r²SCAN with HSE06 band edges run on rutile titanium(IV) oxide (space group P4_2/mnm), As at an interstitial site (As_i) (remark: a lower state may be missing; a charge may not be stable; an unsure finite-size correction; the host's gap is unsure) finished: transition level ε(5+/3+) measured from the VBM = 2.65 eV, transition level ε(5+/3+) measured down from the CBM = 0.73 eV
DD-RSH-CAM run on zinc-blende GeSi (space group F-43m), Cu on Ge's site (remark: less sure for a partly filled d or f shell; this method missed its lab check) finished: transition level ε(-/2-) measured from the VBM = 0.68 eV, transition level ε(-/2-) measured down from the CBM = 0.33 eV